Simulation summary

GGA-PBEsol run on Y4PSe2S (P2/m, monoclinic), arsenic replacing phosphorus (As_P), 1 in 4 finished: density of states N(E) averaged over approximately EF ± 0.4 eV = 0.376 states/eV per atom